DFT results

r2SCAN meta-GGA gives fcc Cu(110) with 3.7 O atoms per nm², deposited at random and annealed (mean of 2 samples, 108 Å² surface cell) a mean Cu-O bond length at the interface with the substrate, added-atom bonds only of 1.92 Å. r2SCAN meta-GGA predicts that fcc Cu(100) under a thin melt-quenched SiO2 layer deposited with about 4 extra O atoms per nm² (42×10¹⁴ atoms/cm² in the layer, 2-sample average, 102 Å² lateral cell) (remark: a learned potential made the layer) has a mean Cu-O bond length at the interface with the substrate, added-atom bonds only of 2.02 Å and a mean Cu-Si bond length at the interface with the substrate, added-atom bonds only of 2.90 Å.